Simulation summary

gas-phase reaction SiMe3(NMe2) + HF → SiMe3F + HNMe2 by transition-state theory on CCSD(T)//PBE0-D3(BJ) (remark: not checked against measurements; the barrier from the reactants' complex may be much higher) => log10 k_eff (s⁻¹) per molecule at 100 Pa co-reactant pressure and 200 °C -0.2, log10 k_eff (s⁻¹) per molecule at 100 Pa co-reactant pressure and 300 °C 0.1, log10 k_eff (s⁻¹) per molecule at 100 Pa co-reactant pressure and 400 °C 0.3
gas-phase reaction Cr(iPr-amd)3 + H2O → Cr(OH)(iPr-amd)2 + HiPr-amd, iPr-amd: N,N'-diisopropylacetamidinato by transition-state theory on PBE0-D3(BJ) (remark: not checked against measurements; the saddle lies below the separated products; the barrier from the reactants' complex may be much higher) => log10 k_eff (s⁻¹) per molecule at 100 Pa co-reactant pressure and 400 °C -2.2
the gas-phase reaction Rh(OAc)3 + H2 → RhH(OAc)2 + AcOH by transition-state theory on CCSD(T)//PBE0-D3(BJ) (remark: not checked against measurements; oxidative addition wasn't searched) => log10 k_eff (s⁻¹) per molecule at 100 Pa co-reactant pressure and 200 °C -3.0, log10 k_eff (s⁻¹) per molecule at 100 Pa co-reactant pressure and 300 °C -1.5, log10 k_eff (s⁻¹) per molecule at 100 Pa co-reactant pressure and 400 °C -0.5
gas-phase reaction Rh(iPr-amd)(CO)2 + H2 → RhH(CO)2 + HiPr-amd, iPr-amd: N,N'-diisopropylacetamidinato by transition-state theory on PBE0-D3(BJ) (remark: not checked against measurements; the saddle lies below the separated products; oxidative addition wasn't searched) => log10 k_eff (s⁻¹) per molecule at 100 Pa co-reactant pressure and 400 °C -2.2
the gas-phase reaction Mg(Me-amd)2 + H2O → Mg(OH)(Me-amd) + HMe-amd, Me-amd: N,N'-dimethylacetamidinato by transition-state theory on CCSD(T)//PBE0-D3(BJ) (remark: not checked against measurements; the saddle lies below the separated products; the reactants first form a complex; the barrier from the reactants' complex may be much higher) => log10 k_eff (s⁻¹) per molecule at 100 Pa co-reactant pressure and 200 °C 4.1, log10 k_eff (s⁻¹) per molecule at 100 Pa co-reactant pressure and 300 °C 5.2, log10 k_eff (s⁻¹) per molecule at 100 Pa co-reactant pressure and 400 °C 5.6
the gas-phase reaction Rh(Me-amd)(CO)2 + NH3 → Rh(NH2)(CO)2 + HMe-amd, Me-amd: N,N'-dimethylacetamidinato by transition-state theory on r²SCAN-D4//PBE0-D3(BJ) (remark: not checked against measurements; the saddle lies below the separated products; the reactants first form a complex; the barrier from the reactants' complex may be much higher) => log10 k_eff (s⁻¹) per molecule at 100 Pa co-reactant pressure and 300 °C -2.4, log10 k_eff (s⁻¹) per molecule at 100 Pa co-reactant pressure and 400 °C -0.7
gas-phase reaction Sr(C5Me5)2 + HF → Sr(C5Me5)F + C5Me5H by transition-state theory on r²SCAN-D4//PBE0-D3(BJ) (remark: not checked against measurements; the saddle lies below the separated products; the reactants first form a complex; the barrier from the reactants' complex may be much higher; at the collision or kT/h limit) => log10 k_eff (s⁻¹) per molecule at 100 Pa co-reactant pressure and 300 °C 6.9